Simulation summary

gas-phase dissociative electron attachment e⁻ + GaMe3(OMe2) → GaMe2(OMe2)⁻ (as loosely held pieces) + CH3 by B2GP-PLYP-D3(BJ)//ωB97X-D3(BJ) (remark: not checked against measurements) -> minimum energy thermochemically required for the reaction at 0 K 2.62 eV
HfZrO4 (hafnium zirconium oxide) in Pc, Vac_O-H_i associate, polar orthorhombic phase, alternating Hf/Zr (001) layers, charge state -1, O site coordinated by 2 Hf (2.13–2.25 Å) and 2 Zr (2.13–2.26 Å) by DFT (r2SCAN) -> Zr Bader charge (one atom, 2.0 Å from the defect center) 2.31 e, Zr Bader charge (one atom, 2.1 Å from the defect center) 2.34 e, Hf Bader charge (one atom, 2.1 Å from the defect center) 2.57 e, O Bader charge (one atom, 2.4 Å from the defect center) -1.35 e, average Bader charge of 2 O atoms 2.5 Å from the defect center -1.36 e, Hf Bader charge (one atom, 2.6 Å from the defect center) 2.24 e
H-terminated Si(001)-(2×1) with one subsurface Ge atom directly below the reaction site, reaction Si2H6(g) + H* → SiH3* + SiH4(g) (exchange with a surface group; the molecule's Si atom gives one of its own H atoms to the leaving group, and takes the surface's) at a surface Si atom, surface supercell of 2.36 nm² by HSE06-D3(BJ)//r2SCAN+rVV10 (remark: not checked against measurements) -> binding energy before reaction (negative if bound) -0.53 eV, reaction energy ΔE, separated reactants → separated products -0.39 eV, reaction energy from separated reactants to adsorbed products, before desorption -0.59 eV, energy cost of desorbing the gaseous product from the surface 0.20 eV
Ge(100)-p(2×2) + 1.6 O/nm², adsorbed on the bare buckled-dimer surface, removal of one surface atom as Ge(g), cell area 1.28 nm² by r2SCAN+rVV10 (remark: not checked against measurements; a rebuilt layer, which a real surface needn't reach; an upper bound) -> energy of removal at the most favourable site found, using surface ligands where any are needed 5.21 eV
ScF3(100) at its fivefold site, ligand transfer F* + Si(CH3)4 → CH3* + SiF(CH3)3, which hands CH3 to a top Sc atom (originally bonded to 5 F), 1.62 nm² cell by r2SCAN+rVV10 -> ΔE_ZPE for the barrier measured from the adsorbed state -0.06 eV, ZPVE correction to the saddle-point energy relative to isolated reactants -0.04 eV, ZPE correction to the adsorption energy before reaction 0.02 eV
gallium zinc oxide (amorphous, 5 Ga per 1 Zn), O atom (neighbours Ga at 1.97 Å (which has 5 O), Ga at 1.97 Å (5 O), Ga at 2.03 Å (4 O), Zn at 2.14 Å (5 O); 2.9 Å from the defect) at an O vacancy (charge +1; the missing O was bonded to 2 Ga and 2 Zn; nearest metals Ga at 2.0 Å, Ga at 2.1 Å, Zn at 2.5 Å, Zn at 2.7 Å and Ga at 3.1 Å) by HSE06 on r2SCAN geometries (remark: not checked against measurements; a learned potential made the glass; this form is never the stable one in HSE06) -> isotropic component of the ¹⁷O hyperfine tensor -112 MHz, principal ¹⁷O hyperfine coupling constant of smallest magnitude -100 MHz, intermediate-magnitude principal component of the oxygen-17 hyperfine interaction -101 MHz, ¹⁷O hyperfine coupling Azz (largest-magnitude principal value) -135 MHz
interstitial F at the coincidence interface of Al-terminated θ-CuAl2(001) with O-terminated α-quartz SiO2(0001), A = 1.08 nm² per solute, coincidence lattice of 3:5 surface meshes, azimuthal rotation 15°, SiO2 strained by 3.5% and -0.4% by DFT (PBEsol) (remark: the same calculation in r2SCAN missed its lab check; an idealized interface, with no sites tried inside the SiO2; the partner has distorted; the conductor would break within itself first; the fracture surfaces are metastable; the bare oxygen-rich face may have a lower form) -> solute-induced change in the work of separation per solute atom in the Rice-Wang model, solute on the CuAl2 side after fracture (negative = embrittling) 0.33 eV
polar orthorhombic (Pca21) Hf0.5Zr0.5O2 with Sc on 6.25% of the cation sites and compensating vacancies on 1.56% of the O sites, (111) film at +2% biaxial strain, one quasi-random Hf15Zr15Sc2O63 cell, uniform polarization reversal with oxygen crossing the cation planes, through Pbcm by r2SCAN+rVV10 -> mean anion travel with respect to the cation sublattice 0.753 Å, path-averaged Z* per anion -2.02 e
indium zinc oxide (amorphous, 1 In per 5 Zn), In atom (neighbours O at 2.08, 2.17, 2.18, 2.23, 2.26 and 2.31 Å; nearest metal Zn at 2.85 Å; 4.32 Å from the defect) at an O vacancy (charge +1; the missing O was bonded to 2 In and 2 Zn; nearest metals Zn at 2.0 Å, In at 2.3 Å, Zn at 2.5 Å, In at 2.9 Å and Zn at 3.3 Å) by LAK on r2SCAN geometries (remark: a learned potential made the glass; it may ionize in a larger cell; this form is never the stable one in HSE06) -> site-projected s spin magnetisation (PAW sphere) 0.006 electrons, p contribution to the atom's net spin in its projector augmented-wave (PAW) sphere 0.001 electrons, on-site d spin population (PAW sphere) 0.000 electrons
pseudomorphic Ti on bare TiN(111), ending in Ti by r2SCAN+rVV10 (remark: this method missed its lab check on wetting; the slab's magnetism may be an artefact) -> formation energy per atom of monolayer 1 relative to the unstrained bulk metal (negative = wetting) -0.18 eV, energy per atom to add ML 2, referenced to strain-free bulk metal 0.03 eV, energy per atom to add ML 3, referenced to strain-free bulk metal 0.04 eV, areal energy cost of depositing the first monolayer from the bulk metal (negative if favorable) -0.36 J/m², per-atom atomization energy of the first adsorbed monolayer, to free atoms and the bare substrate 5.05 eV
Ru at the Σ3 (112)[1-10] symmetric tilt grain boundary in bcc Mo, substituting on the most compressed Mo site, one solute atom per 0.73 nm² by DFT (r2SCAN) (remark: this method missed its lab check) -> E_seg vs. substitutional solute in bulk Mo (E_seg < 0: segregation favored) -0.15 eV
interstitial H in amorphous In-Ga-Zn oxide (In:Ga:Zn = 5:1:3), 168-atom sample no. 5, Fermi level at the conduction band minimum, against ½H2 by HSE06 (relaxed in HSE06) (remark: a learned potential made the glass; the activation energy is too high, to judge by measurements) -> sum of the lowest formation energy and the long-range migration barrier, charge +1 0.02 eV
gaseous Si(nBu)F3, name: butyltrifluorosilane by PBE0-D3(BJ)//ωB97X-D3(BJ) (remark: not checked against measurements; the ion is at best metastable) -> anion VDE 1.74 eV
amorphous In-Ga-Zn oxide (In:Ga:Zn = 4:1:1), 48 In atoms, defect-free, quenched sample 4 by HSE06 on r2SCAN geometries (remark: such values missed their lab check, which had only other elements; a learned potential made the glass) -> all-site mean magnitude of C_Q (e²qQ/h) for ¹¹⁵In 205 MHz, mean absolute value of C_Q (e²qQ/h) for ¹¹⁵In in the 18 InO5 polyhedra 225 MHz, mean absolute value of C_Q (e²qQ/h) for ¹¹⁵In in the 28 InO6 polyhedra 196 MHz
ZnInGaO4 (zinc indium gallium oxide) in R3m, vacant O lattice site, ordered cell, site: O (nearest neighbors 1 Ga, 3 Zn), charge state: +2, defect conc.: 1e20 cm^-3, carrier scattering excluded, directional avg. by r2SCAN + T-matrix and Boltzmann transport (remark: this method missed its lab check on dopants that give free carriers; the defect's scattering is probably a little low; the real, disordered material conducts heat much less well; a lower structure may have been missed; this charge state may not be the stable one) -> lattice thermal conductivity at room temperature with a boundary scattering length of 20 nm 4.71 W m-1 K-1, lattice thermal conductivity at room temperature with a boundary scattering length of 100 nm 7.57 W m-1 K-1, lattice thermal conductivity at room temperature with a boundary scattering length of 1000 nm 12.4 W m-1 K-1
3C-GaP, Y_Ga center, uncharged defects, concentration 1×10^20 cm^-3 by HSE06 (partly with r2SCAN force constants) + T-matrix and Boltzmann transport (remark: the same calculation in r2SCAN missed its lab check; from a small supercell, whose images affect the defect strongly) -> phonon thermal conductivity at room temperature with the defect's mass mismatch but unchanged force constants 97.9 W m-1 K-1, lattice thermal conductivity κL at room temperature including only the force-constant perturbation of the defect 36.8 W m-1 K-1
aqueous [Sc(HO2)2(H2O)4]⁺, distorted dodecahedral, singlet, ligand bound by 2 O and 2 OH, protonated at coordinated O ×2; ligand, in any protonation state: peroxide by ωB97M-V/SMD//B3LYP-D4 with no outer waters -> q_IAO(Sc) 1.38 e, average HO2 ligand charge (IAO) -0.52 e, mean IAO charge of the aqua ligands 0.16 e, partial charge on the most positive H atom from intrinsic atomic orbital analysis 0.435 e
amorphous In-Ga-Zn oxide (In:Ga:Zn = 10:1:1), Ga atom (bonded to 5 O; 3.44 Å from the defect) at an O vacancy (charge +2; the missing O was bonded to 3 In and 1 Zn; nearest metals Zn at 2.1 Å, In at 2.2 Å, In at 2.3 Å, In at 2.3 Å and Ga at 3.4 Å) by DFT (r2SCAN) (remark: not checked against measurements; a learned potential made the glass; without the cell's charged background, about 0.2 eV higher per unit of positive charge; with the core hole its sign may differ) -> Ga 1s BE shift (initial state only) vs. mean Ga BE of the defect-free film 0.35 eV, initial-state Ga 1s core-level binding energy shift relative to the same atom in the defect-free structure 0.30 eV
NiSi (nickel silicide) in Pnma, Pd_Ni center by PBEsol on r2SCAN geometries (remark: not checked against measurements) -> solution energy of Pd relative to bulk Pd and bulk Ni 0.22 eV
Ta in Im-3m, under a constant hydrostatic pressure of 8 GPa, in shear on (112) along [-1-11], other stresses relaxed, stress and strain counted from the hydrostatic state by DFT (PBEsol) -> Cauchy shear stress τ under 1.4% shear deformation 0.97 GPa, Cauchy shear stress τ under 3.5% shear deformation 2.39 GPa, Cauchy shear stress τ under 7% shear deformation 4.63 GPa, Cauchy shear stress τ under 10.5% shear deformation 6.06 GPa, Cauchy shear stress τ under 14% shear deformation 7.04 GPa
bare W(110), inhibitor layer of isopropanol (bound by iPrOH → C3H7O* + ½ H2), 1.48 nm² cell by r2SCAN+rVV10 (remark: this method missed its lab check on layers' densities and losses) -> stepwise reaction energy per added molecule for a coverage increase from 0 to 0.7 molecules/nm² -1.94 eV, stepwise reaction energy per added molecule for a coverage increase from 0.7 to 1.3 molecules/nm² -1.96 eV, stepwise reaction energy per added molecule for a coverage increase from 1.3 to 2 molecules/nm² -1.94 eV, stepwise reaction energy per added molecule for a coverage increase from 2 to 2.7 molecules/nm² -1.83 eV, stepwise reaction energy per added molecule for a coverage increase from 2.7 to 3.4 molecules/nm² -1.50 eV, stepwise reaction energy per added molecule for a coverage increase from 3.4 to 4 molecules/nm² -1.09 eV
t-HfO2:Sr (P42/nmc) with 6.25% Sr on the cation sublattice and 3.12% charge-compensating V_O on the O sublattice, in-plane lattice fixed to the polar phase's (111) plane at -2% biaxial strain, most stable orientation of this phase, one Hf30Sr2O62 special quasirandom structure by HSE06 on r2SCAN+rVV10 geometries (remark: not checked against measurements; the tetragonal cell is distorted, and is tetragonal only on average) -> calculated band gap Eg (counting any defect levels) 5.79 eV
Si(110)–SiO2 interface, O atom (bonded to 2 Si at 1.62 to 1.64 Å with an angle of 127°; 2.3 Å from the defect's centre; 2.3 Å into the amorphous SiO2 from the interface) at an O vacancy (charge 0; 0.6 Å into the amorphous SiO2 from the interface) in a stack by r2SCAN ΔSCF on HSE06 geometries (remark: atoms' shifts narrowly missed their lab check; one small model of the interface) -> ΔBE(O 1s) vs. the interior mean of defect-free amorphous SiO2 -0.52 eV
HfN (hafnium nitride) in Fm-3m, vacancy-mediated migration of cobalt, substituting for Hf, as a complex with a vacant Hf site by RPBE on r2SCAN geometries (remark: not checked against measurements; activation energies built on it missed their lab check) -> migration energy for three-dimensional diffusion 2.90 eV, peak energy of the highest impurity–vacancy exchange step, measured from the most strongly bound impurity–vacancy pair 2.90 eV
gas-phase reaction Al(Me-amd)(CH3)2 → Al(CH3)3 + CH3NCNCH3, Me-amd: N,N'-dimethylacetamidinate by PBE0-D3(BJ) (remark: a bond opens before this saddle, over an unknown barrier) -> transition-state imaginary frequency, given as a positive number 394 cm-1, transition-state C–C bond length for the bond being broken 2.177 Å, dTS(Al-N), breaking bond 1.901 Å, Al–C distance in the transition state, forming bond 2.096 Å
reaction Mo(CH3NCH2)* → Mo* + CH3NCH2* on Mo/N-terminated β-Mo2N(001) by rev-vdW-DF2 (remark: this method missed its lab check; the barrier may be too low, as DFT didn't follow the whole path) -> activation barrier relative to the adsorbed reactant 0.70 eV
hcp Ru(0001) / Y-terminated CrB-type YSi(010) junction, bottom-up sequence, lattice matching 16:6 (surface cells), largest strain 1.4%, in-plane rotation of close-packed rows 23° per successive crystal by LAK + Landauer transport (remark: the same calculation in r2SCAN missed its lab check on sharp joins of pure metals; an idealized interface) -> AR 4.21 fΩ m², average probability that an electron coming from the lower Ru is reflected 90.7 %, mean R for electrons entering the interface from the upper YSi 43.5 %, Landauer G/A 0.1594 ×10¹⁵ S/m²
amorphous Ga2O3, O atom (bonded to 3 Ga; 2.78 Å from the defect) at an O vacancy holding one H (charge +1; as H on metal; the missing O was bonded to 3 Ga; nearest metals Ga at 1.7 Å, Ga at 2.5 Å, Ga at 2.6 Å, Ga at 3.6 Å and Ga at 3.6 Å) by HSE06 on r2SCAN geometries (remark: such values missed their lab check; a learned potential made the glass; includes a lasting rearrangement of the glass; the sign means little, as η is near 1) -> nuclear quadrupole coupling constant C_Q of ¹⁷O 5.77 MHz
the reaction Cu(acac)2* + O* → Cu(CH3C(O)CHC(CH2)O)(acac)* + OH* on Cu(111), acac: acetylacetonate by harmonic transition-state theory on rev-vdW-DF2 (remark: this method missed its lab check on barriers; the barrier may be too low, as DFT didn't follow the whole path; a lower minimum lies just before the saddle) -> log10 of the site-normalized forward rate constant in s⁻¹ at unit coverages, 200 °C 9.1, log10 of the site-normalized forward rate constant in s⁻¹ at unit coverages, 300 °C 9.6, log10 of the site-normalized forward rate constant in s⁻¹ at unit coverages, 400 °C 10.0
the gas-phase dissociative electron attachment e⁻ + HfFCl2 → HfFCl⁻ + Cl by r2SCAN-D4//ωB97X-D3(BJ) (remark: not checked against measurements) -> minimum energy thermochemically required for the reaction at 0 K 4.34 eV
ZrF4 (zirconium fluoride) in P2_1/c by optB88-vdW//rev-vdW-DF2 (remark: not checked against measurements) -> ΔfH at T = 298 K, harmonic, referenced to Zr(s) + F2(g) at p(F2) = 1 bar -3.920 eV per atom
amorphous HfO2 on amorphous SiO2, O atom (bonded to 2 Si at 1.63 Å with an angle of 129°; 6.0 Å into the amorphous SiO2 from the interface) in a stack by hybrid DFT (HSE06) (remark: one small model of the interface) -> IAO atomic charge of oxygen in the electronic ground state -0.93 e